Relaxed structures from a DFT study of a Si dangling bond (backed by two O and one Ge) near the interface of SiO2 on Ge(001)

They can include metastable forms and reference structures, such as a clean host or a free molecule. Learned potentials proposed many of the starting structures, and made any amorphous part.

A reaction's end (ClGe96H4O71Si30, net moment 1 μB), relaxed in r2SCAN:
202
Lattice="11.3532 0 0 0 11.3532 0 -0.0758 -0.4005 28.642" pbc="T T T"
O 10.905 0.022 0.025
O 7.837 8.481 0.229
O 0.086 5.712 0.385
O 5.755 11.174 0.428
Ge 6.973 7.045 0.848
Ge 10.336 4.412 0.867
Ge 10.071 10.06 0.946
Ge 6.777 1.111 1.089
Ge 2.046 1.858 1.135
Ge 3.737 3.667 1.096
Ge 4.574 10.041 1.099
Ge 1.274 6.773 1.156
Ge 8.526 5.579 2.121
Ge 0.092 2.766 2.314
Ge 0.049 8.513 2.341
Ge 2.933 -0.032 2.406
Ge 5.552 2.722 2.419
Ge 5.645 8.339 2.439
Ge 8.521 11.293 2.365
Ge 2.804 5.45 2.469
Ge 7.107 4.189 3.645
Ge 9.957 1.374 3.727
Ge 9.905 7.03 3.658
Ge 4.212 6.94 3.813
Ge 7.138 9.797 3.776
Ge 1.476 9.88 3.771
Ge 4.289 1.292 3.933
Ge 1.369 4.132 3.906
Ge 8.517 2.791 5.124
Ge 0.008 -0.072 5.157
Ge 5.706 5.557 5.16
Ge 11.287 5.623 5.173
Ge 2.831 8.415 5.201
Ge 8.54 8.391 5.177
Ge 5.726 11.204 5.239
Ge 2.824 2.716 5.274
Ge 1.395 1.307 6.64
Ge 7.132 1.335 6.582
Ge 4.278 4.157 6.61
Ge 9.896 4.197 6.593
Ge 1.382 7.011 6.604
Ge 7.1 6.985 6.586
Ge 4.259 9.809 6.623
Ge 9.952 9.832 6.577
Ge 8.529 -0.101 7.99
Ge 5.683 2.723 8.015
Ge 11.327 2.766 7.991
Ge 2.828 5.579 7.995
Ge 8.492 5.585 8.03
Ge -0.015 8.426 8.036
Ge 5.678 8.387 8.003
Ge 2.821 11.232 8.021
Ge 4.245 1.299 9.425
Ge 9.93 1.336 9.392
Ge 1.409 4.156 9.424
Ge 7.087 4.151 9.435
Ge 4.247 6.99 9.414
Ge 7.081 9.825 9.398
Ge 9.907 7 9.454
Ge 1.401 9.842 9.452
Ge -0.027 -0.053 10.826
Ge 5.654 -0.137 10.827
Ge 2.814 2.709 10.841
Ge 8.507 2.711 10.819
Ge -0.009 5.57 10.847
Ge 5.648 5.561 10.828
Ge 2.841 8.416 10.82
Ge 8.472 8.431 10.85
Ge 7.091 1.273 12.216
Ge 4.249 4.123 12.233
Ge 9.93 4.101 12.24
Ge 1.425 7.021 12.222
Ge 9.87 9.917 12.219
Ge 1.384 1.312 12.298
Ge 7.034 6.997 12.256
Ge 4.227 9.822 12.276
Ge -0.012 8.533 13.532
Ge 5.685 2.668 13.611
Ge 8.475 5.526 13.581
Ge 2.835 5.557 13.609
Ge 2.777 -0.144 13.71
Ge 8.447 -0.094 13.733
Ge 11.311 2.706 13.744
Ge 5.6 8.389 13.718
Ge 9.953 7.014 14.805
Ge 4.221 1.305 15.046
Ge 7.1 4.077 15.013
Ge 1.369 4.233 15.07
Ge 4.156 6.976 15.131
Ge 7.016 9.79 15.144
Ge 9.862 1.304 15.211
Ge 1.371 9.79 15.166
Ge 0.391 6.189 16.197
Ge 3.066 3.028 16.312
Ge 5.499 5.316 16.333
Ge 8.733 8.468 16.282
Ge 2.244 7.859 16.385
Ge 5.568 -0.111 16.494
Ge 8.785 3.085 16.486
Ge 11.028 10.948 16.558
H 9.859 4.152 16.671
O 9.98 9.563 16.85
O 4.21 4.245 16.928
O 6.684 0.95 17.365
O 6.535 5.695 17.736
O 10.817 6.043 17.721
O 2.412 2.315 17.814
O 8.333 7.67 17.798
O 4.6 10.426 17.76
H 2.526 8.161 17.852
O 5.77 8.111 18.08
O 8.317 2.742 18.174
O 11.23 0.012 18.28
Si 6.982 7.086 18.44
Si 6.992 1.928 18.618
O 1.225 4.5 18.68
O 5.761 2.919 18.915
Si 5.146 9.373 18.87
Si 2.133 3.241 19.105
Si 0.066 5.529 19.127
O 8.848 10.627 19.359
Si 10.459 10.703 19.552
O 3.473 3.866 19.721
O 3.954 8.816 19.786
O 10.897 9.171 19.821
O 6.302 10.006 19.787
O 0.685 6.798 19.913
O 7.173 1.119 19.998
O 10.312 4.768 20.005
O 7.269 6.977 20.05
Si 5.013 3.708 20.09
Si 7.534 10.922 20.245
O 1.448 2.41 20.311
O 5.549 5.198 20.297
Si 0.373 8.158 20.729
O 10.805 0.242 20.86
Si 6.828 5.781 21.065
O 1.751 8.89 21.148
O 9.504 2.51 21.191
Si 9.501 4.128 21.24
O 7.989 4.665 21.168
Si 3.289 8.418 21.196
O 3.297 6.798 21.401
O 5.145 3.01 21.549
O 1.589 4.553 21.817
O 7.776 10.666 21.816
Si 10.401 1.373 21.936
Si 1.541 2.901 21.861
O 10.993 7.731 22.113
O 4.049 9.26 22.343
Si 2.605 5.71 22.401
O 0.324 2.131 22.583
O 2.863 2.437 22.648
O 10.239 4.544 22.625
O 6.379 6.186 22.571
Si 4.218 3.297 22.851
O 9.601 0.647 23.149
O 3.811 4.856 23.074
Si 8.096 0.069 23.211
O 7.114 1.33 23.444
O 1.74 6.62 23.423
O 4.776 0.209 23.585
Si 0.317 7.399 23.553
Si 4.205 10.059 23.735
O 5.024 2.778 24.133
Si 9.881 5.077 24.102
O 8.296 5.292 24.076
Si 7.028 6.262 24.061
O 7.484 7.798 24.201
Si 5.722 1.33 24.263
O 0.547 8.786 24.334
O 10.668 6.452 24.375
O 7.807 10.364 24.407
O 2.773 10.195 24.452
O 5.312 9.257 24.59
Si 6.887 9.119 24.892
O 10.209 4.066 25.327
Si 1.605 9.499 25.311
O 6.163 5.792 25.369
O 6.006 1.116 25.851
O 8.273 2.471 26.101
O 0.83 10.585 26.243
O 2.312 8.383 26.252
O 6.968 8.92 26.488
Si 9.226 3.704 26.565
Cl 9.842 8.138 26.737
Si 6.841 2.14 26.797
Si 6.61 5.09 26.783
O 6.04 3.567 26.897
O 8.24 4.978 26.9
Si 8.148 8.947 27.57
Si 2.538 8.369 27.847
Si 0.869 10.842 27.846
O 10.003 3.288 27.915
H 8.39 10.365 27.878
O 1.71 0.848 28.11
O 6.088 5.949 28.061
O 7.168 1.539 28.246
O 4.039 8.8 28.245
H 4.005 3.655 28.309
O 2.152 6.918 28.413
O 1.564 9.511 28.506

A reaction's end (ClGe96H4O71Si30, net moment 1 μB), relaxed in r2SCAN:
202
Lattice="11.3532 0 0 0 11.3532 0 -0.0758 -0.4005 28.642" pbc="T T T"
O 7.919 8.097 0.238
O 11.344 5.67 0.395
O 5.665 11.179 0.42
Ge 9.775 10.198 0.687
Ge 10.262 4.363 0.899
Ge 6.837 6.841 0.877
Ge 6.667 1.131 1.081
Ge 1.976 1.852 1.112
Ge 3.603 3.717 1.072
Ge 4.494 10.034 1.083
Ge 1.101 6.818 1.163
Ge 8.415 5.461 2.165
Ge 11.126 8.61 2.157
Ge 8.409 -0.024 2.339
Ge 0.03 2.733 2.326
Ge 5.421 2.746 2.379
Ge 5.573 8.309 2.39
Ge 2.837 11.301 2.384
Ge 2.663 5.49 2.461
Ge 9.793 7.037 3.591
Ge 9.873 1.355 3.719
Ge 7 4.12 3.676
Ge 1.301 9.848 3.658
Ge 7.064 9.776 3.733
Ge 4.127 6.937 3.784
Ge 4.198 1.279 3.899
Ge 1.29 4.121 3.904
Ge 8.428 2.744 5.132
Ge 5.614 5.544 5.144
Ge 11.192 5.631 5.127
Ge 2.697 8.412 5.121
Ge 8.454 8.371 5.15
Ge 11.279 11.256 5.128
Ge 5.646 11.186 5.195
Ge 2.751 2.702 5.261
Ge 1.312 1.288 6.61
Ge 7.05 1.293 6.575
Ge 4.203 4.141 6.598
Ge 9.811 4.193 6.557
Ge 1.301 6.998 6.568
Ge 7.013 6.974 6.562
Ge 4.148 9.797 6.557
Ge 9.874 9.811 6.551
Ge 5.617 2.708 7.998
Ge 11.252 2.76 7.956
Ge 2.753 5.571 7.968
Ge 8.415 5.575 8.005
Ge 5.579 8.382 7.956
Ge 11.269 8.413 8.01
Ge 2.747 11.222 7.992
Ge 8.46 11.225 7.976
Ge 4.18 1.282 9.4
Ge 9.865 1.324 9.367
Ge 1.343 4.141 9.393
Ge 7.025 4.138 9.417
Ge 4.18 6.977 9.39
Ge 9.844 6.984 9.427
Ge 1.338 9.827 9.428
Ge 7.002 9.803 9.367
Ge 5.599 -0.146 10.804
Ge 11.271 -0.061 10.804
Ge 2.76 2.702 10.812
Ge 8.454 2.703 10.801
Ge 5.592 5.554 10.811
Ge 11.289 5.556 10.82
Ge 2.784 8.406 10.8
Ge 8.407 8.417 10.818
Ge 7.04 1.264 12.196
Ge 4.199 4.108 12.216
Ge 9.887 4.092 12.221
Ge 1.377 6.999 12.199
Ge 6.99 6.988 12.24
Ge 9.814 9.898 12.19
Ge 1.343 1.305 12.271
Ge 4.183 9.808 12.253
Ge 11.291 8.509 13.502
Ge 5.643 2.658 13.601
Ge 2.797 5.548 13.598
Ge 8.441 5.524 13.564
Ge 2.744 -0.15 13.681
Ge 8.406 -0.099 13.708
Ge 11.286 2.704 13.721
Ge 5.565 8.388 13.705
Ge 9.92 7.003 14.808
Ge 4.186 1.283 15.041
Ge 7.074 4.072 14.993
Ge 1.338 4.228 15.071
Ge 4.135 6.965 15.117
Ge 1.34 9.769 15.111
Ge 6.98 9.796 15.135
Ge 9.845 1.289 15.172
Ge 0.374 6.194 16.204
Ge 3.049 3.019 16.3
Ge 5.49 5.312 16.331
Ge 8.703 8.478 16.267
Ge 8.79 3.086 16.431
Ge 2.229 7.867 16.363
Ge 5.549 -0.104 16.516
Ge 11.023 10.929 16.508
H 9.864 4.162 16.587
O 9.959 9.563 16.842
O 4.214 4.221 16.903
O 6.67 0.992 17.34
O 2.453 2.327 17.831
O 6.5 5.679 17.759
O 10.851 6.061 17.757
O 8.277 7.68 17.774
H 2.517 8.205 17.823
O 4.623 10.441 17.82
O 8.369 2.743 18.129
O 5.697 8.068 18.127
O -0.019 0.001 18.211
Si 6.95 7.077 18.449
Si 7.045 1.943 18.597
O 1.271 4.508 18.702
O 5.85 2.959 18.946
Si 5.202 9.388 18.915
Si 2.213 3.271 19.116
Si 0.155 5.581 19.152
O 8.999 10.63 19.34
Si 10.604 10.735 19.526
O 3.559 3.922 19.698
O 6.474 9.982 19.688
O 0.851 6.854 19.872
O 11.1 9.232 19.85
O 7.274 1.107 19.954
O 7.292 6.992 20.05
O 4.095 8.933 19.979
Si 5.082 3.722 20.122
O 10.406 4.892 20.095
Si 7.666 10.917 20.193
O 1.571 2.426 20.335
O 5.619 5.194 20.425
Si 0.538 8.179 20.748
O 10.933 0.325 20.798
O 9.594 2.571 21.142
Si 6.903 5.837 21.128
O 8.072 4.732 21.242
Si 9.582 4.185 21.282
Si 3.439 8.402 21.346
O 1.897 8.878 21.29
O 3.426 6.772 21.422
O 5.17 2.954 21.549
O 1.691 4.565 21.841
O 7.879 10.653 21.766
Si 10.488 1.428 21.883
Si 1.629 2.917 21.883
O 11.106 7.678 22.081
Si 2.726 5.7 22.43
O 0.389 2.172 22.58
O 6.508 6.335 22.629
O 4.216 9.06 22.607
O 2.916 2.432 22.713
O 10.291 4.513 22.701
Si 4.291 3.263 22.876
Si 8.2 0.073 23.149
O 9.688 0.681 23.076
O 3.924 4.831 23.103
O 7.19 1.309 23.391
O 1.867 6.623 23.445
Si 0.432 7.39 23.53
O 4.877 0.135 23.554
Si 4.367 9.999 23.919
O 5.11 2.719 24.137
O 8.374 5.371 24.147
Si 5.81 1.27 24.225
Si 9.949 5.096 24.158
Si 7.08 6.306 24.154
O 0.645 8.817 24.248
O 7.987 10.371 24.35
O 10.794 6.446 24.366
O 7.525 7.811 24.507
O 2.921 10.169 24.601
O 5.509 9.399 24.915
Si 7.113 9.247 25.104
Si 1.645 9.492 25.311
O 10.229 4.099 25.406
O 6.157 5.702 25.367
O 6.093 1.004 25.804
O 8.298 2.421 26.081
O 0.827 10.586 26.193
O 2.224 8.323 26.271
Si 9.218 3.657 26.594
H 8.125 7.031 26.704
O 7.559 9.309 26.674
Si 6.871 2.045 26.773
Si 6.543 4.971 26.786
O 6.009 3.437 26.86
Cl 10.269 7.728 26.866
O 8.175 4.88 26.957
Si 8.545 8.54 27.709
Si 0.802 10.863 27.795
O 9.964 3.217 27.95
Si 2.439 8.363 27.866
O 1.655 0.857 28.081
O 5.955 5.796 28.058
O 7.19 1.452 28.226
O 3.948 8.803 28.229
H 3.891 3.676 28.282
O 10.727 -0.312 28.529
O 2.063 6.924 28.461
O 1.467 9.529 28.491

A reaction's end (ClGe96H4O71Si30, net moment 1 μB), relaxed in r2SCAN:
202
Lattice="11.3532 0 0 0 11.3532 0 -0.0758 -0.4005 28.642" pbc="T T T"
O 8.029 7.943 0.081
O 0.015 5.788 0.384
O 5.706 11.23 0.384
Ge 9.817 10.269 0.711
Ge 6.841 6.874 0.838
Ge 10.187 4.341 0.932
Ge 3.641 3.748 1.032
Ge 6.696 1.177 1.079
Ge 2.007 1.89 1.062
Ge 4.521 10.101 1.053
Ge 1.237 6.968 1.279
Ge 8.378 5.502 2.179
Ge 11.131 8.682 2.203
Ge 8.423 0.023 2.348
Ge 0.069 2.753 2.307
Ge 5.596 8.365 2.348
Ge 2.852 -0.007 2.358
Ge 5.439 2.779 2.374
Ge 2.712 5.476 2.482
Ge 9.81 7.052 3.599
Ge 9.893 1.399 3.726
Ge 7.007 4.136 3.697
Ge 7.085 9.802 3.729
Ge 1.336 9.91 3.678
Ge 4.164 6.987 3.769
Ge 4.212 1.309 3.889
Ge 1.3 4.138 3.915
Ge 11.284 -0.068 5.136
Ge 8.43 2.758 5.141
Ge 5.612 5.567 5.143
Ge 11.199 5.64 5.137
Ge 2.707 8.429 5.111
Ge 8.458 8.386 5.15
Ge 5.651 11.203 5.185
Ge 2.762 2.711 5.265
Ge 1.32 1.305 6.622
Ge 7.053 1.303 6.58
Ge 4.206 4.161 6.601
Ge 9.815 4.204 6.569
Ge 1.313 7.017 6.567
Ge 7.018 6.987 6.566
Ge 4.157 9.813 6.555
Ge 9.882 9.827 6.553
Ge 5.607 2.71 7.993
Ge 11.249 2.764 7.965
Ge 2.742 5.572 7.968
Ge 8.412 5.581 8.01
Ge 5.575 8.387 7.955
Ge 11.264 8.414 8.007
Ge 2.746 11.223 7.993
Ge 8.452 11.223 7.976
Ge 4.176 1.284 9.403
Ge 9.86 1.32 9.369
Ge 1.337 4.145 9.402
Ge 7.019 4.136 9.417
Ge 4.175 6.976 9.387
Ge 9.842 6.988 9.433
Ge 1.334 9.826 9.428
Ge 6.997 9.803 9.371
Ge 11.26 -0.072 10.804
Ge 2.745 2.691 10.813
Ge 8.442 2.694 10.799
Ge 5.58 5.545 10.807
Ge 11.271 5.547 10.822
Ge 2.774 8.397 10.798
Ge 8.393 8.406 10.819
Ge 5.583 11.198 10.803
Ge 7.028 1.251 12.194
Ge 4.188 4.098 12.216
Ge 9.873 4.081 12.225
Ge 1.367 6.987 12.196
Ge 6.977 6.977 12.242
Ge 9.802 9.887 12.191
Ge 1.333 1.294 12.274
Ge 4.17 9.797 12.255
Ge 11.281 8.494 13.497
Ge 5.628 2.641 13.597
Ge 2.782 5.53 13.598
Ge 8.42 5.505 13.563
Ge 2.726 -0.168 13.681
Ge 8.387 -0.117 13.706
Ge 11.266 2.683 13.718
Ge 5.545 8.369 13.703
Ge 9.911 6.984 14.797
Ge 4.175 1.263 15.038
Ge 7.057 4.054 14.995
Ge 1.322 4.204 15.066
Ge 4.118 6.948 15.12
Ge 1.325 9.752 15.115
Ge 6.964 9.774 15.133
Ge 9.827 1.271 15.17
Ge 0.361 6.174 16.195
Ge 3.033 2.993 16.295
Ge 5.466 5.287 16.328
Ge 8.693 8.457 16.255
Ge 8.774 3.064 16.432
Ge 2.211 7.847 16.362
Ge 5.537 -0.125 16.514
Ge 10.999 10.909 16.5
H 9.845 4.142 16.589
O 4.195 4.193 16.91
O 9.929 9.552 16.857
O 6.663 0.964 17.345
O 2.449 2.297 17.832
O 6.472 5.651 17.762
O 10.846 6.04 17.755
O 8.275 7.633 17.753
H 2.496 8.184 17.824
O 4.618 10.427 17.832
O 8.363 2.717 18.134
O 5.704 8.056 18.111
O -0.044 0.002 18.201
Si 6.945 7.05 18.432
Si 7.041 1.913 18.6
O 1.272 4.482 18.7
Si 5.205 9.366 18.91
O 5.847 2.929 18.956
Si 2.212 3.243 19.114
Si 0.157 5.557 19.141
O 9 10.59 19.369
Si 10.607 10.718 19.518
O 3.555 3.891 19.708
O 6.472 9.951 19.699
O 11.133 9.219 19.818
O 0.859 6.827 19.866
O 7.275 1.078 19.958
O 7.29 6.967 20.034
O 4.101 8.893 19.971
Si 5.081 3.695 20.127
O 10.406 4.868 20.083
Si 7.661 10.888 20.206
O 1.568 2.402 20.336
O 5.614 5.169 20.43
Si 0.552 8.163 20.724
O 10.943 0.3 20.796
O 9.595 2.546 21.14
Si 6.904 5.817 21.115
O 8.073 4.71 21.235
Si 9.581 4.16 21.264
Si 3.451 8.373 21.341
O 1.909 8.849 21.289
O 3.435 6.744 21.432
O 5.173 2.934 21.559
O 1.694 4.54 21.844
O 7.86 10.631 21.784
Si 10.494 1.403 21.877
Si 1.63 2.891 21.883
O 11.104 7.678 22.055
Si 2.726 5.674 22.433
O 0.389 2.15 22.582
O 6.517 6.331 22.615
O 4.236 9.04 22.595
O 2.916 2.405 22.717
O 10.301 4.499 22.68
Si 4.29 3.239 22.883
O 9.697 0.653 23.072
O 3.917 4.806 23.119
Si 8.208 0.052 23.157
O 7.21 1.298 23.413
O 1.855 6.603 23.438
Si 0.43 7.388 23.5
O 4.91 0.105 23.578
Si 4.398 9.964 23.914
O 5.108 2.693 24.146
Si 9.947 5.096 24.123
O 8.363 5.32 24.124
Si 7.096 6.293 24.134
Si 5.828 1.256 24.241
O 0.652 8.812 24.225
O 10.771 6.459 24.33
O 8.005 10.356 24.369
O 7.587 7.781 24.495
O 2.951 10.136 24.596
O 5.539 9.343 24.902
Si 7.144 9.203 25.096
Si 1.653 9.486 25.285
O 10.252 4.131 25.395
O 6.16 5.724 25.354
O 6.123 1.01 25.824
O 8.328 2.446 26.086
O 0.842 10.597 26.153
O 2.206 8.317 26.267
Si 9.218 3.708 26.566
O 7.572 9.228 26.671
Si 6.897 2.069 26.774
O 6.035 3.459 26.843
Si 6.551 5 26.77
Cl 10.192 7.687 26.797
O 8.186 4.933 26.932
Si 8.6 8.609 27.744
Si 0.81 10.9 27.749
Si 2.458 8.422 27.85
O 10.023 3.34 27.919
O 1.667 0.892 28.031
O 5.939 5.802 28.045
O 7.243 1.506 28.234
H 10.972 5.811 28.208
O 3.961 8.885 28.187
H 3.931 3.75 28.253
O 10.724 -0.266 28.46
O 2.104 6.986 28.489
O 1.463 9.57 28.464

A reaction's end (ClGe96H4O71Si30, net moment 1 μB), relaxed in r2SCAN under constraints:
202
Lattice="11.3532 0 0 0 11.3532 0 -0.0758 -0.4005 28.642" pbc="T T T"
O 7.695 8.11 0.046
O 0.108 5.738 0.355
O 5.892 11.081 0.451
Ge 9.875 10.246 0.773
Ge 10.256 4.362 0.911
Ge 6.774 6.829 0.871
Ge 3.654 3.733 1.028
Ge 6.755 1.155 1.081
Ge 2.016 1.877 1.065
Ge 4.57 10.066 1.059
Ge 1.29 6.919 1.252
Ge 8.436 5.525 2.142
Ge 11.185 8.618 2.196
Ge 2.898 -0.01 2.344
Ge 0.086 2.749 2.314
Ge 5.464 2.761 2.347
Ge 8.468 0.032 2.39
Ge 5.561 8.316 2.404
Ge 2.739 5.451 2.497
Ge 9.831 7.047 3.61
Ge 7.041 4.142 3.655
Ge 7.094 9.786 3.727
Ge 1.367 9.903 3.66
Ge 9.93 1.405 3.758
Ge 4.151 6.952 3.823
Ge 4.241 1.307 3.886
Ge 1.317 4.125 3.922
Ge 8.443 2.767 5.136
Ge 5.641 5.542 5.145
Ge 11.215 5.628 5.144
Ge 2.705 8.422 5.129
Ge 11.32 11.275 5.137
Ge 8.474 8.383 5.152
Ge 5.667 11.195 5.186
Ge 2.784 2.701 5.266
Ge 1.346 1.294 6.626
Ge 7.069 1.303 6.574
Ge 4.227 4.147 6.604
Ge 9.828 4.198 6.576
Ge 1.316 7.009 6.579
Ge 7.038 6.975 6.566
Ge 4.17 9.807 6.557
Ge 9.903 9.822 6.551
Ge 5.623 2.699 7.999
Ge 11.265 2.753 7.961
Ge 2.76 5.565 7.965
Ge 8.428 5.575 8.016
Ge 5.59 8.378 7.951
Ge 11.272 8.408 8.016
Ge 2.765 11.215 8.001
Ge 8.469 11.222 7.968
Ge 4.19 1.277 9.409
Ge 9.872 1.314 9.366
Ge 1.352 4.137 9.397
Ge 7.031 4.131 9.42
Ge 4.188 6.971 9.385
Ge 9.852 6.982 9.44
Ge 1.347 9.82 9.431
Ge 7.012 9.799 9.363
Ge 11.268 -0.078 10.802
Ge 2.757 2.688 10.814
Ge 8.454 2.687 10.798
Ge 5.59 5.542 10.809
Ge 11.287 5.54 10.82
Ge 2.787 8.389 10.798
Ge 8.4 8.403 10.82
Ge 5.6 11.191 10.802
Ge 7.036 1.248 12.194
Ge 4.197 4.096 12.216
Ge 9.886 4.075 12.22
Ge 1.377 6.981 12.197
Ge 6.984 6.977 12.245
Ge 9.81 9.883 12.189
Ge 1.338 1.291 12.269
Ge 4.186 9.79 12.252
Ge 11.286 8.486 13.493
Ge 5.636 2.642 13.597
Ge 2.791 5.529 13.6
Ge 8.43 5.5 13.555
Ge 2.733 -0.175 13.665
Ge 8.394 -0.123 13.702
Ge 11.275 2.679 13.717
Ge 5.557 8.37 13.713
Ge 9.911 6.978 14.795
Ge 4.168 1.262 15.022
Ge 7.07 4.055 14.991
Ge 1.327 4.204 15.066
Ge 4.127 6.945 15.125
Ge 1.338 9.743 15.1
Ge 6.975 9.78 15.144
Ge 9.832 1.263 15.162
Ge 0.361 6.171 16.196
Ge 3.036 2.992 16.291
Ge 5.483 5.288 16.331
Ge 8.698 8.447 16.264
Ge 8.781 3.058 16.425
Ge 2.213 7.842 16.361
Ge 5.523 -0.117 16.503
Ge 11.011 10.898 16.475
H 9.862 4.125 16.585
O 9.965 9.521 16.837
O 4.215 4.181 16.887
O 6.6 1.011 17.345
O 10.835 6.041 17.748
O 2.449 2.313 17.831
O 6.473 5.649 17.78
O 8.28 7.632 17.769
H 2.491 8.186 17.822
O 4.587 10.413 17.795
O 8.351 2.722 18.123
O 5.708 8.057 18.082
O -0.034 -0.003 18.172
Si 6.942 7.055 18.442
Si 7.014 1.949 18.597
O 1.211 4.456 18.73
Si 5.183 9.36 18.877
O 5.853 2.99 18.979
Si 2.211 3.257 19.116
Si 0.124 5.568 19.149
O 8.972 10.623 19.284
Si 10.579 10.732 19.477
O 3.545 3.97 19.653
O 6.441 9.972 19.658
O 11.081 9.233 19.815
O 7.248 1.094 19.943
O 0.831 6.844 19.861
O 4.085 8.861 19.933
Si 5.049 3.747 20.131
O 10.355 4.919 20.096
O 7.263 6.994 20.051
Si 7.643 10.902 20.146
O 1.644 2.378 20.35
O 5.58 5.211 20.48
O 10.898 0.34 20.74
Si 0.52 8.184 20.715
O 9.564 2.585 21.13
Si 6.877 5.858 21.151
O 1.883 8.882 21.247
Si 9.549 4.197 21.283
O 8.038 4.744 21.268
Si 3.417 8.386 21.312
O 5.087 2.953 21.546
O 3.381 6.763 21.454
O 7.874 10.623 21.714
Si 10.464 1.428 21.84
O 1.682 4.535 21.825
Si 1.629 2.887 21.891
O 11.082 7.714 22.053
Si 2.679 5.682 22.447
O 0.363 2.158 22.55
O 4.211 9.079 22.544
O 10.273 4.52 22.698
O 6.499 6.379 22.655
O 2.88 2.425 22.791
Si 4.257 3.262 22.903
O 9.68 0.66 23.03
Si 8.198 0.048 23.088
O 3.882 4.829 23.14
O 7.191 1.284 23.349
O 1.774 6.573 23.452
Si 0.369 7.399 23.512
O 4.873 0.135 23.552
Si 4.367 9.989 23.87
O 5.128 2.717 24.132
Si 9.9 5.119 24.141
O 8.305 5.28 24.145
Si 5.824 1.265 24.203
Si 7.06 6.279 24.183
O 0.644 8.806 24.243
O 10.65 6.523 24.315
O 8 10.323 24.272
O 7.57 7.751 24.598
O 2.931 10.136 24.57
O 5.522 9.353 24.833
Si 7.12 9.223 25.038
Si 1.661 9.462 25.294
O 10.24 4.159 25.406
O 6.117 5.698 25.393
O 6.149 0.991 25.776
O 8.339 2.449 26.076
O 0.86 10.575 26.165
O 2.271 8.318 26.27
Si 9.216 3.718 26.577
O 7.539 9.405 26.613
Si 6.916 2.035 26.751
Si 6.524 4.955 26.798
O 6.028 3.406 26.852
O 8.155 4.913 26.963
Cl 10.574 7.387 27.143
Si 0.832 10.868 27.756
O 10.014 3.317 27.925
Si 2.518 8.421 27.853
Si 8.281 8.881 27.904
O 1.648 0.884 28.041
O 5.894 5.712 28.094
O 7.261 1.427 28.194
H 3.911 3.747 28.245
O 4.024 8.922 28.158
H 10.979 5.921 28.26
O 10.726 -0.329 28.441
O 1.525 9.568 28.483
O 2.255 6.994 28.552
